Calculated properties

crystal  space group  case  theory  remark  result
ZrCuSn  P-6m2  (11-20) surface plane, 6.6 Å film  DFT-PBEsol  -  surface energy per unit area 1.63 J/m^2
KLaO2  P63/mmc  Sr atom occupying a K lattice site, 1 in 8  DFT-PBEsol  -  ΔE_sub 0.16 eV
Hf2Zr2TaS10  P-3m1  -  DFT-r2SCAN  -  electronic density of states near the Fermi level (within about 0.4 eV) 0.202 states/eV per atom
Ca2Ti3O8  C2/m  (110) surface plane, 15.7 Å film  HISS  -  EA 2.47 eV
Hf2VS4Se2  C2/m  sheet, 2 layers  r2SCAN+D3(BJ)  -  net spin moment 0.11 μB/atom
LiGaO2  I-42d  -  r2SCAN+D3(BJ)-ATM  -  formation energy from the elements -2.23 eV atom⁻¹
Mn4Co3Ni  P4/mmm  -  DFT-PBEsol  -  electronic density of states near the Fermi level (within about 0.2 eV) 0.869 states/eV per atom; DOS spin polarization near EF 60.26 %; isotropic shear modulus μ (Hill approximation) 103.3 GPa; isotropic Young's modulus in the Voigt–Reuss–Hill (VRH) scheme 265.1 GPa; single-crystal elastic constant C11 302.4 GPa; single-crystal elastic constant C12 166.2 GPa
CsCl-type PtAl  -  -  DFT-r2SCAN  -  volume per atom 14.4 Å^3/atom
Ca3PdCu  P21/m  (010) surface, 8.3 Å film  GAM  doubtful: it includes the strain energy of another functional's geometry  surface energy per unit area 0.74 J/m^2
LaIrAuAl5  Imm2  neutral Au-site vacancy, 32-atom cell  DFT-r2SCAN  -  electronic density of states near the Fermi level (within about 0.4 eV) 0.343 states/eV per atom
Nb3Mn5Co3Al  P3m1  -  DFT-PBEsol  -  a 4.700 Å; c-axis length 7.688 Å
Zr3CuAl3Si2  P-62m  (10-10) surface plane, 5.8 Å film  DFT-r2SCAN  -  electronic density of states near the Fermi level (within about 0.2 eV) 0.656 states/eV per atom
Y4TaN5  I4  O atom occupying a N lattice site (6-fold site), 1 in 20  DFT-PBEsol  -  ΔE_sub -2.22 eV
FeCoPt6  Fm-3m  -  DFT-r2SCAN  -  formation energy from the elements -0.21 eV atom⁻¹
HfFeZn4  F-43m  Ti substituting for Hf, 1 in 4  DFT-r2SCAN  doubtful: a missing or small moment may come from starting with too little spin, or none  computed largest gap near EF 0.353 eV; computed energy gap between occupied and unoccupied states 0.353 eV
Z-phase NbCrN  -  W atom occupying a Cr lattice site, 1 in 8  r2SCAN+rVV10  -  electronic density of states near the Fermi level (within about 0.4 eV) 0.356 states/eV per atom